r²SCAN predicts that V_Co× in Co₂Mg₃Sm₄ [P2/m, No. 10] (in the cobalt-rich limit) has an energy of formation of 0.4 eV.